Calculated properties

Ni2ScNbO6 (P-1) | r²SCAN+U | ρ_calc 5.40 g/cm3 | energy relative to the most stable decomposition products 35 meV per atom
NbVO4F2 (P6_3/mmc) | r²SCAN+rVV10 | ρ_calc 3.11 g/cm3 | energy relative to the most stable decomposition products 180 meV per atom | cohesive energy 5.83 eV/atom
BaZnGe3 (Pnma) | r²SCAN | ρ_calc 5.91 g/cm3 | energy relative to the most stable decomposition products 27 meV per atom | cohesive energy 3.41 eV/atom | density of states at the Fermi level 0.17 per eV per atom
Sr2CuNiCoFeN4 (P1) | r²SCAN | ρ_calc 5.61 g/cm3 | energy relative to the most stable decomposition products 132 meV per atom | cohesive energy 4.38 eV/atom | density of states at the Fermi level 0.05 per eV per atom
Ba2PtSiO6 (P4_1) | r²SCAN | ρ_calc 5.37 g/cm3 | energy relative to the most stable decomposition products 117 meV per atom | cohesive energy 5.52 eV/atom
Y5B (P2/c) | r²SCAN | ρ_calc 4.39 g/cm3 | energy relative to the most stable decomposition products 37 meV per atom | cohesive energy 4.59 eV/atom | density of states at the Fermi level 0.78 per eV per atom
Hf3WN6 (R3) | r²SCAN | ρ_calc 10.87 g/cm3 | energy relative to the most stable decomposition products 9 meV per atom | cohesive energy 7.05 eV/atom
CuAl2SiTe6 (P2_1) | r²SCAN+rVV10 | ρ_calc 4.78 g/cm3 | energy relative to the most stable decomposition products 35 meV per atom | cohesive energy 3.43 eV/atom
Si3As2S3 (P-3m1) | r²SCAN+rVV10 | ρ_calc 3.30 g/cm3 | energy relative to the most stable decomposition products 243 meV per atom | cohesive energy 3.95 eV/atom | density of states at the Fermi level 0.11 per eV per atom
MoSiC2 (R3m) | r²SCAN | ρ_calc 5.94 g/cm3 | energy relative to the most stable decomposition products 376 meV per atom | cohesive energy 6.23 eV/atom
ZrReSi (P-62m) | r²SCAN | ρ_calc 10.56 g/cm3 | cohesive energy 6.80 eV/atom | density of states at the Fermi level 0.24 per eV per atom
Sn3GeS4 (R3) | r²SCAN+rVV10 | ρ_calc 4.52 g/cm3 | energy relative to the most stable decomposition products 61 meV per atom | cohesive energy 3.75 eV/atom
GaBS3 (R-3c) | r²SCAN | ρ_calc 3.44 g/cm3 | energy relative to the most stable decomposition products 202 meV per atom | cohesive energy 4.03 eV/atom
MgNb2N4 (P-3m1) | r²SCAN | ρ_calc 5.06 g/cm3 | energy relative to the most stable decomposition products 149 meV per atom | cohesive energy 5.86 eV/atom
LaTiN2 (P4/nmm) | r²SCAN | ρ_calc 6.21 g/cm3 | energy relative to the most stable decomposition products 56 meV per atom | cohesive energy 6.23 eV/atom | density of states at the Fermi level 0.33 per eV per atom
TiAsTe (Immm) | r²SCAN+rVV10 | ρ_calc 6.92 g/cm3 | energy relative to the most stable decomposition products -14 meV per atom | cohesive energy 4.29 eV/atom | density of states at the Fermi level 0.11 per eV per atom
HfZrCo4Si2 (P3m1) | r²SCAN | ρ_calc 9.02 g/cm3 | energy relative to the most stable decomposition products 46 meV per atom | cohesive energy 5.63 eV/atom | density of states at the Fermi level 0.50 per eV per atom
Ca2La2O5 (C2/m) | r²SCAN | ρ_calc 5.10 g/cm3 | cohesive energy 6.33 eV/atom
Co3MoN4 (I-42m) | r²SCAN | ρ_calc 6.26 g/cm3 | energy relative to the most stable decomposition products 86 meV per atom | cohesive energy 4.97 eV/atom
NiV2Cl6 (C2/m) | r²SCAN+U | ρ_calc 3.08 g/cm3 | energy relative to the most stable decomposition products 3 meV per atom
Co4PdZn5 (P21) | r²SCAN | ρ_calc 8.81 g/cm3 | energy relative to the most stable decomposition products 69 meV per atom | cohesive energy 3.14 eV/atom | density of states at the Fermi level 0.52 per eV per atom
niobyl phosphate (Pnma) | r²SCAN | ρ_calc 3.69 g/cm3 | energy relative to the most stable decomposition products 11 meV per atom | cohesive energy 6.12 eV/atom
SbSiSe4 (C2/m) | r²SCAN+rVV10 | ρ_calc 4.24 g/cm3 | energy relative to the most stable decomposition products 136 meV per atom | cohesive energy 3.31 eV/atom
Ge2WSe7 (C2) | r²SCAN+rVV10 | ρ_calc 5.33 g/cm3 | energy relative to the most stable decomposition products 53 meV per atom | cohesive energy 3.85 eV/atom
Fe11Ni9Si12 (Amm2) | r²SCAN | ρ_calc 6.82 g/cm3 | energy relative to the most stable decomposition products 23 meV per atom | cohesive energy 5.01 eV/atom | density of states at the Fermi level 0.43 per eV per atom
Ti2SnO6 (Pbcn) | r²SCAN+rVV10 | ρ_calc 5.36 g/cm3 | energy relative to the most stable decomposition products 18 meV per atom | cohesive energy 6.26 eV/atom
InTe2 (I4/m) | r²SCAN+rVV10 | ρ_calc 6.02 g/cm3 | energy relative to the most stable decomposition products 40 meV per atom | cohesive energy 2.87 eV/atom
6H-SiC (P63mc) | r²SCAN | ρ_calc 3.22 g/cm3 | energy relative to the most stable decomposition products -300 meV per atom | cohesive energy 6.44 eV/atom [lab value: density = 3.2 g/cm³ (α (6H)), cohesive energy = 6.34 eV per atom (6H)]
NiSc3O6 (R-3) | r²SCAN+U | ρ_calc 4.28 g/cm3 | energy relative to the most stable decomposition products 61 meV per atom
CaYNiF7 (P2_1) | r²SCAN+U | ρ_calc 4.17 g/cm3 | energy relative to the most stable decomposition products 40 meV per atom
Zn2TiMoN4 (P6_3/mmc) | r²SCAN | ρ_calc 6.51 g/cm3 | energy relative to the most stable decomposition products 103 meV per atom | cohesive energy 4.73 eV/atom | density of states at the Fermi level 0.29 per eV per atom
Hf2PNSe (R-3m) | r²SCAN+rVV10 | ρ_calc 8.78 g/cm3 | energy relative to the most stable decomposition products 77 meV per atom | cohesive energy 6.46 eV/atom | density of states at the Fermi level 0.03 per eV per atom